Calculated properties

Q: What does r2SCAN+rVV10 give for trigonal Eu2CaI6 [P-31m, No. 162]?
A: The net spin moment is 1.56 Bohr magnetons per atom.

Task: estimate the r2SCAN+U result for rhombohedral FeNi2BiO6 [R3, No. 146].
Answer: net spin moment 0.50 Bohr magnetons per atom

Q: What does r2SCAN+rVV10 give for orthorhombic FeCs2Te2 [Ibam, No. 72]?
A: The net spin moment is 0.00 Bohr magnetons per atom.

Task: estimate the r²SCAN result for orthorhombic GaFe2Sc [Pmma, No. 51].
Answer: net spin moment 1.06 Bohr magnetons per atom

Q: What does r²SCAN give for triclinic Co2Fe5 [P-1, No. 2]?
A: The net spin moment is 2.43 Bohr magnetons per atom.

Task: estimate the r²SCAN result for rhombohedral Co4LaCa [R3m, No. 160].
Answer: net spin moment 0.82 Bohr magnetons per atom

Task: estimate the r²SCAN result for tetragonal RhBa2O4 [I4/mmm, No. 139].
Answer: net spin moment 0.16 Bohr magnetons per atom

Q: What does r²SCAN give for V2Pd8Si [Immm]?
A: The net spin moment is 0.00 Bohr magnetons per atom.

Task: estimate the r2SCAN+U result for Ca2RhPuO6 [P21/c].
Answer: net spin moment 0.30 Bohr magnetons per atom

Q: What does r²SCAN give for orthorhombic Ni10NbLa [Pmmm, No. 47]?
A: The net spin moment is 0.25 Bohr magnetons per atom.

Q: What does r²SCAN give for cubic Np3PbK4O12 [Im-3m, No. 229]?
A: The net spin moment is 0.00 Bohr magnetons per atom.

Q: What does r²SCAN give for Zr4FeZn3 [P4/mmm]?
A: The net spin moment is 0.00 Bohr magnetons per atom.